TaW4Cr (P4/mmm) by DFT (r2SCAN) => field gradient Vzz (Ta) 8.70 ×10²¹ V/m², field gradient's asymmetry (Ta) 0.00, quadrupole coupling size (Ta) 667 MHz, highest NQR line (Ta) 143 MHz, field gradient Vzz (Cr) -1.83 ×10²¹ V/m², field gradient's asymmetry (Cr) 0.00